DFT results

When Y-site vanadium in trigonal Rb2TbYO4 in P-3m1 is calculated with r²SCAN with HSE06 band edges, the zero phonon line (hole capture at charge 0) is 2.82 eV, the relaxation energy (hole capture at charge 0) is 1.00 eV, the mean phonon energy (hole capture at charge 0) is 55 meV, the lower bound on the Huang Rhys factor (hole capture at charge 0) is 18.1, the classical barrier to nonradiative capture (hole capture at charge 0) is 0.83 eV and the emission peak if radiative (hole capture at charge 0) is 1.82 eV.

We ran r²SCAN with HSE06 band edges on Cr(Hf) in tetragonal ordered Hf0.25Zr0.75O2 in I-42m and found that its zero phonon line (electron capture at charge 0) is 3.18 eV, its relaxation energy (electron capture at charge 0) is 1.81 eV, its mean phonon energy (electron capture at charge 0) is 55 meV, its lower bound on the Huang Rhys factor (electron capture at charge 0) is 32.9, its classical barrier to nonradiative capture (electron capture at charge 0) is 0.26 eV and its emission peak if radiative (electron capture at charge 0) is 1.38 eV.

When V(Mo) in cubic Ba2MgMoO6 in Fm-3m is calculated with r²SCAN with HSE06 band edges, the zero phonon line (electron capture at charge +2) is 1.83 eV, the relaxation energy (electron capture at charge +2) is 0.97 eV, the mean phonon energy (electron capture at charge +2) is 64 meV, the lower bound on the Huang Rhys factor (electron capture at charge +2) is 15.2, the classical barrier to nonradiative capture (electron capture at charge +2) is 0.19 eV and the emission peak if radiative (electron capture at charge +2) is 0.86 eV.

When N(O) in monoclinic Ca11Al14O32 in C2 (Wyck. 4c, x/a = 0.15, y/b = 0.55, z/c = 0.44) is calculated with r²SCAN with HSE06 band edges, the zero phonon line (electron capture at charge 0) is 2.45 eV.